We ran r2SCAN+rVV10 on amorphous Ge8As28Se59S5 (remark: a learned potential made the glass) and found that its density ρ is 4.24 g/cc.
We ran r2SCAN+rVV10 on amorphous 71TiO2·29Bi2O3 (remark: a learned potential made the glass) and found that its density ρ is 6.43 g/cc.
We ran r2SCAN+rVV10 on amorphous 75La2O3·13Y2O3·12Al2O3 (remark: a learned potential made the glass) and found that its density ρ is 5.814 g/cc, its tensile modulus is 83.646 GPa, its mean coordination of the cations is 6.042, its mean bond distance is 2.376 Å and its formation energy relative to the pure elements is -3.641 eV/atom.
When amorphous Zn55Ga28Zr17 oxide is calculated with r2SCAN+rVV10 (remark: a learned potential made the glass), the density ρ is 5.43 g/cc.
We ran r2SCAN+rVV10 on amorphous Ta58Ti35Nb7 oxide (remark: a learned potential made the glass) and found that its density ρ is 6.410 g/cc, its tensile modulus is 99.529 GPa, its mean coordination of the cations is 5.603, its mean bond distance is 1.950 Å and its formation energy relative to the pure elements is -3.098 eV/atom.
When amorphous Si55Al45 oxynitride with 46% N is calculated with r2SCAN+rVV10 (remark: a learned potential made the glass), the density ρ is 2.863 g/cc, the tensile modulus is 167.748 GPa, the mean coordination of the cations is 4.088, the mean bond distance is 1.760 Å and the formation energy relative to the pure elements is -2.121 eV/atom.
When amorphous Ge19Si15Se66 is calculated with a learned potential, the density ρ is 3.548 g/cc, the atomic density is 30.468 atoms/nm³ and the mean coordination number (MCN) is 2.665.
We ran r2SCAN+rVV10 on amorphous Ag21Ge9As23Se47 (remark: a learned potential made the glass) and found that its density ρ is 5.574 g/cc, its tensile modulus is 29.209 GPa, its average CN is 3.593, its mean bond distance is 2.581 Å and its formation energy relative to the pure elements is -0.071 eV/atom.
When amorphous Ta64Zr26Al10 oxide is calculated with r2SCAN+rVV10 (remark: a learned potential made the glass), the density ρ is 6.91 g/cc.
When amorphous Ge35Te52S13 is calculated with r2SCAN+rVV10 (remark: a learned potential made the glass), the density ρ is 5.002 g/cc, the tensile modulus is 21.916 GPa, the average CN is 2.680, the mean bond distance is 2.572 Å and the formation energy relative to the pure elements is -0.010 eV/atom.
When amorphous Al0.94Si0.06O0.966N0.376 is calculated with r2SCAN+rVV10 (remark: a learned potential made the glass), the density ρ is 3.083 g/cc, the tensile modulus is 180.025 GPa, the mean coordination of the cations is 4.329, the mean bond distance is 1.826 Å and the formation energy relative to the pure elements is -2.621 eV/atom.
We ran r2SCAN+rVV10 on amorphous 76.5ZrO2·23.5La2O3 (remark: a learned potential made the glass) and found that its density ρ is 5.711 g/cc, its tensile modulus is 110.378 GPa, its mean coordination of the cations is 6.527, its mean bond distance is 2.276 Å and its formation energy relative to the pure elements is -3.708 eV/atom.
We ran r2SCAN+rVV10 on amorphous Ge18As42Te40 (remark: a learned potential made the glass) and found that its density ρ is 5.16 g/cc.
When amorphous Hf0.57Al0.43O1.254N0.354 is calculated with r2SCAN+rVV10 (remark: a learned potential made the glass), the density ρ is 7.44 g/cc.
When amorphous Y0.44Si0.36Al0.14Ti0.06O1.33N0.253 is calculated with a learned potential, the density ρ is 3.956 g/cc, the atomic density is 76.251 atoms/nm³ and the average cation CN is 5.239.
We ran r2SCAN+rVV10 on amorphous 62.7Bi2O3·19.1Al2O3·18.2SiO2 (remark: a learned potential made the glass) and found that its density ρ is 7.31 g/cc.
We ran r2SCAN+rVV10 on amorphous 40.8Nb2O5·59.2SiO2 (remark: a learned potential made the glass) and found that its density ρ is 3.370 g/cc, its tensile modulus is 59.618 GPa, its mean coordination of the cations is 4.806, its mean bond distance is 1.827 Å and its formation energy relative to the pure elements is -2.868 eV/atom.
We ran r2SCAN+rVV10 on amorphous Ge17Se55Te28 (remark: a learned potential made the glass) and found that its density ρ is 4.66 g/cc.
We ran r2SCAN+rVV10 on amorphous Al0.5Si0.5O1.597N0.102 (remark: a learned potential made the glass) and found that its density ρ is 2.71 g/cc.
We ran r2SCAN+rVV10 on amorphous Si0.69Ca0.31O0.759N0.621 (remark: a learned potential made the glass) and found that its density ρ is 2.89 g/cc.
When amorphous Si0.9Y0.1O1.725N0.15 is calculated with a learned potential, the density ρ is 2.565 g/cc, the atomic density is 69.569 atoms/nm³ and the average cation CN is 4.184.
When amorphous Ge14As45Te17.6S23.4 is calculated with a learned potential, the density ρ is 4.236 g/cc, the atomic density is 34.536 atoms/nm³ and the mean coordination number (MCN) is 2.761.
When amorphous Ge12Sb22Se13S53 is calculated with r2SCAN+rVV10 (remark: a learned potential made the glass), the density ρ is 3.703 g/cc, the tensile modulus is 17.719 GPa, the average CN is 2.537, the mean bond distance is 2.401 Å and the formation energy relative to the pure elements is -0.198 eV/atom.
We ran r2SCAN+rVV10 on amorphous 40HfO2·40ZrO2·20BaO (remark: a learned potential made the glass) and found that its density ρ is 6.85 g/cc.
We ran r2SCAN+rVV10 on amorphous Hf0.54Si0.25Al0.21O1.153N0.494 (remark: a learned potential made the glass) and found that its density ρ is 7.078 g/cc, its tensile modulus is 156.812 GPa, its mean coordination of the cations is 5.262, its mean bond distance is 1.995 Å and its formation energy relative to the pure elements is -2.798 eV/atom.
We ran r2SCAN+rVV10 on amorphous 50Ta2O5·26Bi2O3·24Nb2O5 (remark: a learned potential made the glass) and found that its density ρ is 7.00 g/cc.
We ran DFT-r2SCAN on amorphous Fe73Ni9B18 (remark: a learned potential made the glass) and found that its density ρ is 7.472 g/cc, its average CN is 12.27, its mean bond distance is 2.480 Å and its formation energy relative to the pure elements is 0.026 eV/atom.
We ran DFT-r2SCAN on amorphous Zr50Pt30Cu12B8 (remark: a learned potential made the glass) and found that its density ρ is 10.290 g/cc, its average CN is 11.757, its mean bond distance is 2.935 Å and its formation energy relative to the pure elements is -0.641 eV/atom.
We ran a learned potential on amorphous 95SiO2·5SrO and found that its density ρ is 2.307 g/cc, its atomic density is 65.812 atoms/nm³ and its average cation CN is 4.130.
We ran r2SCAN+rVV10 on amorphous 58.6TiO2·36.6ZrO2·4.7Al2O3 (remark: a learned potential made the glass) and found that its density ρ is 4.47 g/cc.
When amorphous 55In2O3·24.8WO3·20.2MgO is calculated with r2SCAN+rVV10 (remark: a learned potential made the glass), the density ρ is 6.69 g/cc.
We ran r2SCAN+rVV10 on amorphous Si23As17Te60 (remark: a learned potential made the glass) and found that its density ρ is 4.67 g/cc.